Calculated properties

formula & system & functional & calculated energy band gap [eV] & observed \\
\hline
β-trisilicon tetranitride & 6 GPa & PBEsol & 4.26 & Si3N4 (amorphous) at ambient pressure: band gap 5.0 eV (stoichiometric) \\